Calculated properties

compound & symmetry & case & theory & ratio of coherences' conductivity κ$_{C}$ to total lattice thermal conductivity at 300 K (Boltzmann equation, machine-learned force field) [%] & τ$_{4ph}$⁻¹/τ$_{tot}$⁻¹ for heat-carrying phonons at T = 300 K (machine-learned potential, Boltzmann equation) [%] & thermal-conductivity-weighted median phonon mean free path at 300 K from the BTE with a machine-learning interatomic potential [nm] \\
\hline
KIrS2 & R-3m & temperature: 300 & Boltzmann equation in PET-MAD, on a structure that the potential relaxed and DFT didn't & 0.0 & 17 & 76.8 \\
BaTeS3 & Pnma & temperature: 300 & Boltzmann equation in PET-MAD, on a structure that the potential relaxed and DFT didn't & 31 & 15 & 3.8 \\
AgInHfS4 & Imma & temperature: 300 & Boltzmann equation in PET-MAD, on a structure that the potential relaxed and DFT didn't & 15 & 11 & 18.9 \\
orthorhombic BaGa$_{2}$Se$_{2}$S$_{2}$ & Cccm, orthorhombic & temperature: 300 & Boltzmann equation in PET-MAD, on a structure that the potential relaxed and DFT didn't & 4 & 10 & 20.0 \\
CaLa2S2I4 & C2/m & temperature: 300 & Boltzmann equation in PET-MAD, on a structure that the potential relaxed and DFT didn't & 11 & 11 & 7.4 \\
tetragonal Ag$_{2}$InGaS$_{4}$ & I-4, tetragonal & temperature: 300 & Boltzmann equation in PET-MAD, on a structure that the potential relaxed and DFT didn't & 16 & 33 & 11.3 \\
PbHfS3 & Pnma & temperature: 300 & Boltzmann equation in PET-MAD, on a structure that the potential relaxed and DFT didn't & 25 & 18 & 3.7 \\
hexagonal LuIn$_{2}$Ga$_{3}$O$_{9}$ & P6$_{3}$cm, hexagonal & temperature: 300 & Boltzmann equation in PET-MAD, on a structure that the potential relaxed and DFT didn't & 5 & 5 & 86.4 \\
cubic K$_{2}$Sn$_{2}$O$_{3}$ & - & temperature: 300 & Boltzmann equation in PET-MAD, on a structure that the potential relaxed and DFT didn't & 20 & 17 & 16.1 \\